DFT results

VCdI4, neutral V-on-I antisite (next to 1 Cd and 2 V) in a sheet, 36-atom cell by r2SCAN+D3(BJ)-ATM (remark: doubtful: the run may have ended in a false, metastable or unconverged electronic or spin state) → total spin moment ms of the cell 22 Bohr magnetons, highest spin magnetic moment among all atomic sites 2.988 Bohr magnetons